Calculated properties

| Compound | Symmetry | System | Functional | Remark | Result |
|---|---|---|---|---|---|
| monoclinic wolframite-type CuWO4 | P2/c | - | AM05 | not the ground state; doubtful: the smearing may have much effect on the result | magnetic moment per atom 0.00 μB/atom |
| Rh<sub>2</sub>Co<sub>3</sub>Ni | P3m1, no. 156 | (11-20) face, 7.7 Å film | vdW-DF-cx | - | work function Φ 4.27 eV |